{"formula": "Pt2Co3Cu3", "sg": "R-3m", "case": "1 + 1 superlattice", "xc": "GGA-PBEsol", "theoretical band gap [eV]": 0.00}
{"formula": "BaSrCoGe", "sg": "Pm", "case": "1 + 1 superlattice", "xc": "GGA-PBEsol", "formation energy [eV/atom]": -0.25}
{"formula": "Ta8MnFeP2", "sg": "P4/m", "case": "2 + 2 superlattice", "xc": "r²SCAN", "density of states within about 0.4 eV of the Fermi level [states/eV per atom]": 0.720, "spin polarisation near the Fermi level [%]": -4.68, "largest spin moment on one atom [μB]": 1.627}
{"formula": "FePtAuCu", "sg": "I4̄m2, #119", "xc": "r²SCAN+rVV10", "remark": "doubtful: it includes the strain energy of another functional's geometry", "formation energy [eV/atom]": -0.12}